Calculated properties

crystal & case & theory & remark & result \\
\hline
H interstitial near SiO$_{2}$ on both polar faces of GaN & amorphous SiO$_{2}$ side of interface 2, 3.6 Å in, GaN N face (000$\bar{1}$), bonds to 1 O when q = +1, to 1 Ga when q = -1 & TASK & one site in one model; includes a wider rearrangement of the stack; the same calculation in HSE06 missed its lab check & thermodynamic charge transition level ε(+1/-1) referenced to the GaN valence band maximum 2.52 eV \\
oxygen vacancy (V_O) in the vicinity of the Al$_{2}$O$_{3}$/GaN(0001) interface & N-face (000$\bar{1}$) GaN/a-Al$_{2}$O$_{3}$ interface 2, site 4.7 Å into the Al$_{2}$O$_{3}$, bonded to 3 Al & HSE & one site in one model; includes a wider rearrangement of the stack; a lower structure may be missing; this method missed its lab check & thermodynamic charge transition level ε(+2/+1) referenced to the GaN valence band maximum 2.67 eV; trap depth below the GaN conduction band edge, +2/+1 transition 0.55 eV; E(+2/+1) − E$_{V}$, with E$_{V}$ of amorphous Al$_{2}$O$_{3}$ 3.61 eV; separation between the amorphous Al$_{2}$O$_{3}$ conduction-band edge and the +2/+1 trap level, E$_{C}$ − E$_{t}$ 1.83 eV \\